Calculated properties

[r2SCAN+rVV10] CaMgSi₂O₆ in the amorphous state, one H2 molecule, at one cell's bottleneck, in a ring of 2 Ca, 1 Mg, 4 Si and 7 O atoms, centred 1.47 Å from the nearest atom of the undisturbed glass, closest contact H to O 1.75 Å, at the transition state (remark: a learned potential made the glass; bonds of the glass change): harmonic wavenumber of the guest with the glass held still (highest mode) = 4180 cm-1, harmonic wavenumber of the guest with the glass held still (2nd highest mode) = 1050 cm-1, harmonic wavenumber of the guest with the glass held still (3rd highest mode) = 830 cm-1, harmonic wavenumber of the guest with the glass held still (4th highest mode) = 660 cm-1, harmonic wavenumber of the guest with the glass held still (5th highest mode) = 600 cm-1
[r2SCAN+rVV10] As₂Se₃ in the amorphous state, one CH4 molecule, at one cell's bottleneck, in a ring of 6 As and 5 Se atoms, centred 2.08 Å from the nearest atom of the undisturbed glass, closest contact H to As 2.60 Å, at the transition state (remark: a learned potential made the glass; one of the path's saddles is unconfirmed, so the barrier may be too low; a lower path may be missing): harmonic wavenumber of the guest with the glass held still (13th highest mode) = 260 cm-1, harmonic wavenumber of the guest with the glass held still (14th highest mode) = 190 cm-1
[r2SCAN+rVV10] amorphous Si₄₄O₆₆ (SiOₓ, x = 1.5), one HF molecule, at one cell's bottleneck, in a ring of 7 Si and 5 O atoms, centred 2.05 Å from the nearest atom of the undisturbed glass, closest contact H to O 1.43 Å, at the transition state (remark: the glass is a bond-switching model): harmonic wavenumber of the guest with the glass held still (highest mode) = 3070 cm-1, harmonic wavenumber of the guest with the glass held still (2nd highest mode) = 1020 cm-1, harmonic wavenumber of the guest with the glass held still (3rd highest mode) = 730 cm-1, harmonic wavenumber of the guest with the glass held still (4th highest mode) = 360 cm-1, harmonic wavenumber of the guest with the glass held still (5th highest mode) = 210 cm-1
[r2SCAN+rVV10] TiSi₂O₆ in the amorphous state, one He atom, at one cell's lowest site, centred 2.98 Å from the nearest atom of the undisturbed glass, closest contact He to O 2.98 Å, at rest (remark: a learned potential made the glass): harmonic wavenumber of the guest with the glass held still (highest mode) = 120 cm-1
[r2SCAN+rVV10] MgSiO₃ in the amorphous state, one Kr atom, at one cell's lowest site, centred 2.69 Å from the nearest atom of the undisturbed glass, closest contact Kr to O 2.85 Å, at rest (remark: a learned potential made the glass; bonds of the glass change; counted from a lower form of the glass): harmonic wavenumber of the guest with the glass held still (highest mode) = 120 cm-1, harmonic wavenumber of the guest with the glass held still (2nd highest mode) = 70 cm-1, harmonic wavenumber of the guest with the glass held still (3rd highest mode) = 30 cm-1
[r2SCAN+rVV10] ZrSiO₄ in the amorphous state, one H2O molecule, at one cell's lowest site, centred 2.39 Å from the nearest atom of the undisturbed glass, closest contact H to O 2.00 Å, at rest (remark: a learned potential made the glass; bonds of the glass change; for the intact gas, which may also react with the glass): harmonic wavenumber of the guest with the glass held still (highest mode) = 3750 cm-1, harmonic wavenumber of the guest with the glass held still (2nd highest mode) = 3590 cm-1, harmonic wavenumber of the guest with the glass held still (3rd highest mode) = 1600 cm-1, harmonic wavenumber of the guest with the glass held still (4th highest mode) = 620 cm-1, harmonic wavenumber of the guest with the glass held still (5th highest mode) = 520 cm-1, harmonic wavenumber of the guest with the glass held still (6th highest mode) = 320 cm-1
[r2SCAN+rVV10] GeS₂ in the amorphous state, one NH3 molecule, at one cell's lowest site, centred 2.55 Å from the nearest atom of the undisturbed glass, closest contact N to Ge 2.00 Å, at rest (remark: a learned potential made the glass): harmonic wavenumber of the guest with the glass held still (7th highest mode) = 860 cm-1, harmonic wavenumber of the guest with the glass held still (8th highest mode) = 800 cm-1, harmonic wavenumber of the guest with the glass held still (9th highest mode) = 430 cm-1, harmonic wavenumber of the guest with the glass held still (10th highest mode) = 260 cm-1, harmonic wavenumber of the guest with the glass held still (11th highest mode) = 190 cm-1, harmonic wavenumber of the guest with the glass held still (12th highest mode) = 140 cm-1
[r2SCAN+rVV10] Y₂Si₂O₇ in the amorphous state, one Ne atom, at one cell's lowest site, centred 2.56 Å from the nearest atom of the undisturbed glass, closest contact Ne to O 2.60 Å, at rest (remark: a learned potential made the glass): harmonic wavenumber of the guest with the glass held still (highest mode) = 170 cm-1, harmonic wavenumber of the guest with the glass held still (2nd highest mode) = 140 cm-1, harmonic wavenumber of the guest with the glass held still (3rd highest mode) = 90 cm-1
[r2SCAN+rVV10] amorphous Hf2Si2O5N2, one N2 molecule, at one cell's bottleneck, in a ring of 2 Hf, 4 Si, 2 N and 4 O atoms, centred 1.79 Å from the nearest atom of the undisturbed glass, closest contact N to O 2.28 Å, at the transition state (remark: a learned potential made the glass; for the intact gas, which may also react with the glass): harmonic wavenumber of the guest with the glass held still (highest mode) = 2270 cm-1, harmonic wavenumber of the guest with the glass held still (2nd highest mode) = 390 cm-1, harmonic wavenumber of the guest with the glass held still (3rd highest mode) = 380 cm-1, harmonic wavenumber of the guest with the glass held still (4th highest mode) = 340 cm-1, harmonic wavenumber of the guest with the glass held still (5th highest mode) = 230 cm-1
[r2SCAN+rVV10] La₂O₃ in the amorphous state, one He atom, at one cell's lowest site, centred 2.8 Å from the nearest atom of the undisturbed glass, closest contact He to La 2.82 Å, at rest (remark: a learned potential made the glass): harmonic wavenumber of the guest with the glass held still (highest mode) = 250 cm-1, harmonic wavenumber of the guest with the glass held still (2nd highest mode) = 140 cm-1
[r2SCAN+rVV10] SnO₂ in the amorphous state, one He atom, at one cell's lowest site, centred 2.7 Å from the nearest atom of the undisturbed glass, closest contact He to O 2.71 Å, at rest (remark: a learned potential made the glass): harmonic wavenumber of the guest with the glass held still (highest mode) = 230 cm-1, harmonic wavenumber of the guest with the glass held still (2nd highest mode) = 100 cm-1